Formula  System  Functional  Remark  Saddle-point energy with respect to the gaseous reactant [eV]
formation of NH$_{2}$* and H* from NH$_{3}$* on the Mo(110) slab with Cp preadsorbed at a surface density of 2.3 nm⁻²  1.75 nm² cell  r²SCAN+rVV10//rev-vdW-DF2  the same calculation in rev-vdW-DF2 missed its lab check on clean surfaces' barriers; any barrier to entering the layer is left out  -0.24
reaction Rh(C2H4)2(Cp)* → Rh(cyclo[CCHCHCHCH])(C2H4)2* + H* on Rh(111) precovered with 3.8 NH per nm²  1.57 nm² cell  r²SCAN+rVV10//rev-vdW-DF2  the same calculation in rev-vdW-DF2 missed its lab check on clean surfaces' barriers; any barrier to entering the layer is left out; the slab's lower magnetic state isn't used  -0.63